Computed values

K2ScSbTe2S2 in P2/m by DFT (LDA) (remark: doubtful: it includes the strain energy of another functional's geometry) -> mixing enthalpy with respect to P2/m K₂ScSbTe₄ and P2/m K₂ScSbS₄ 92.55 meV atom⁻¹